Calculated properties

We ran DFT (r2SCAN) on the (107) facet of tetragonal Fe₄NiPt₂ (space group I4/mmm, No. 139) and found that its work function is 4.72 eV.